DFT results

* monoclinic CuAuAgZn4 (P2/m): PET-OMat-S (machine-learned potential) ΔH_f -0.1 eV/atom